Calculated properties

GGA-PBE run on IrNi₂Cu₃ [P3m1, no. 156] finished: formation energy = 0.1 eV per atom
PBE+D3(BJ) run on ZrSnSe₄ [P2/m, no. 10] finished: atomic volume = 25 Å^3/atom
PET-OMat-S (machine-learned potential) run on TiTaNbC₃ [P3m1, no. 156] finished: modulus of rigidity (Hill average) = 176.0 GPa, VRH-averaged elastic modulus E = 436.6 GPa, elastic stiffness constant C11 = 510.9 GPa, elastic stiffness constant C12 = 158.8 GPa, elastic stiffness constant C13 = 177.5 GPa, elastic stiffness constant C33 = 473.4 GPa
LDA run on Ru₂RhNiAl₄ [Pmm2, no. 25] finished: DOS within ~0.4 eV of E_F = 0.319 states/eV per atom
r²SCAN run on ordered RhSi₀.₅Ge₀.₅ [P2₁/c, no. 14], 2 + 2 superlattice finished: atomic volume = 14 Å^3/atom
GGA-PBE run on Ta4MoWCo2 [P4/nmm], 2 + 2 superlattice finished: theoretical density = 14.72 g cm⁻³, mean nearest-neighbour (NN) spacing = 2.738 Å, a-axis length = 4.472 Å, length of lattice vector c = 12.65 Å, average distance d_avg from Mo to the 8 nearest atoms = 2.736 Å, average distance d_avg from W to the 8 nearest atoms = 2.742 Å
GGA-PBE run on L10 AgPd, 1 + 1 superlattice finished: DOS within ~0.4 eV of E_F = 0.544 states/eV per atom, direction-averaged Drude plasma frequency = 6.562 eV, in-plane Drude plasma frequency = 6.757 eV, ħω_p,c = 6.154 eV, ρ_0λ averaged over transport directions = 9.747 10⁻¹⁶ Ω m², ρλ figure of merit for basal-plane transport = 8.764 10⁻¹⁶ Ω m²
r²SCAN run on Al₆SnAu [P4/mmm, no. 123], 1 + 1 superlattice finished: theoretical density = 5.714 g cm⁻³, mean nearest-neighbour (NN) spacing = 2.832 Å, a-axis length = 4.125 Å, length of lattice vector c = 8.156 Å, average distance d_avg from Sn to the 12 nearest atoms = 2.972 Å, average distance d_avg from Au to the 12 nearest atoms = 2.842 Å
HSE run on InSbSe₂Te, isolated sheet, two layers, parallel, Te over a deeper Se (remark: doubtful: the step to a band edge, which was taken from another method's bands, may not hold here) finished: calculated electronic band gap = 0.3 eV
GGA-PBE run on HgAl2S4 [I-4] (remark: doubtful: it includes the strain energy of another functional's geometry) finished: formation energy = -0.8 eV per atom
SevenNet-l3i5 (machine-learned potential) run on MnFe₆Co [Amm2, no. 38] finished: formation energy = 0.0 eV per atom
SevenNet-l3i5 (machine-learned potential) run on Ru₂SiP [Pmc2₁, no. 26] finished: modulus of rigidity (Hill average) = 62.18 GPa, VRH-averaged elastic modulus E = 159.2 GPa, frequency of the highest optical mode at Γ in the computed cell = 402.2 cm^-1, polycrystalline Poisson's ratio ν (Hill average) = 0.280, longitudinal sound velocity v_l (polycrystalline) = 5.082 km s⁻¹, S-wave velocity of the polycrystalline material = 2.807 km s⁻¹
HSEsol run on PtSSe, isolated sheet, two layers, turned 180°, Se over Se (remark: doubtful) finished: E_vac − E_VBM = 6.4 eV
MS2 run on Ta₂Ti₂Si₃Ge [Pmm2, no. 25], 2 + 2 superlattice (remark: doubtful: it includes the strain energy of another functional's geometry) finished: formation energy = -0.3 eV per atom
LDA run on ZrTe₂ (zirconium(IV) telluride), isolated sheet, two layers, turned 180°, Te over Te finished: work function = 5.2 eV
PET-OMat-S (machine-learned potential) run on FeW [Pm-3m, no. 221], 1 + 1 superlattice finished: modulus of rigidity (Hill average) = 60.52 GPa, VRH-averaged elastic modulus E = 167.2 GPa, polycrystalline Poisson's ratio ν (Hill average) = 0.381
PET-OMat-S (machine-learned potential) run on Al₂VSbO₈ [P3m1, no. 156], 1 + 1 superlattice finished: atomic volume = 23 Å^3/atom
PBE+D3(BJ) run on BeBrCl [Pccm, no. 49], 2 + 2 superlattice finished: modulus of rigidity (Hill average) = 6.91 GPa, VRH-averaged elastic modulus E = 17.05 GPa, polycrystalline Poisson's ratio ν (Hill average) = 0.234
r²SCAN run on GaSe (gallium monoselenide), isolated sheet, two layers, turned 180°, Se over a hollow finished: conduction band minimum below the vacuum level = 3.8 eV
MACE-MPA-0 (machine-learned potential) run on Cu2ScGaO4 [P-6m2], 2 + 2 superlattice finished: atomic volume = 12 Å^3/atom
GGA-PBEsol run on Sc₂Ag₄MgAl [P4/mmm, no. 123], 1 + 1 superlattice finished: formation energy = -0.3 eV per atom
rSCAN run on HfPdCdZn [Pmmm] (remark: doubtful: it includes the strain energy of another functional's geometry) finished: formation energy = -0.3 eV per atom
GGA-PBE run on Hf₂SnSiO₈ [P-1, no. 2], 1 + 1 superlattice finished: direction-averaged hole mass m_h (harmonic mean) = 2.103 m_0
GGA-PBE run on Co₄NiCu₃ [P2, no. 3] finished: a-axis length = 4.354 Å, unit cell dimension b = 5.037 Å, length of lattice vector c = 4.368 Å, theoretical density = 8.911 g cm⁻³, mean nearest-neighbour (NN) spacing = 2.464 Å, ∠(a, c) of the conventional cell = 109.4 deg